Calculated properties

Compound, Space group, System, Functional, Result
alpha-quartz SiO2, P3221, "interstitial H next to interstitial O, charge +1, C1 symmetry", RPBE at r2SCAN's lattice, distance H···O (to the nearest acceptor that the defect's H faces) 1.639 Å; bond length O-H (at the defect) 1.007 Å
alpha-Al2O3, "R-3c, #167", "Cl(O)–H(i) center, charge +2, C1 symmetry, atom: the defect's H, with 1 O as neighbours", r2SCAN, distance H···O (to the nearest acceptor that the O-H faces) 1.73 Å; distance O···O (to the nearest acceptor that the O-H faces) 2.71 Å; angle O-H···O (to the nearest acceptor that the O-H faces) 170 degrees